Simulation summary

formula & space group & system & functional & mean outward NN displacement Δr around the defect [angstrom] & maximum displacement of a host atom from its unrelaxed position [angstrom] \\
\hline
Ti4Zn & I4/mmm & neutral Ti vacancy (next to 8 Ti and 4 Zn), 25-atom cell & r2SCAN & -0.019 & 0.136 \\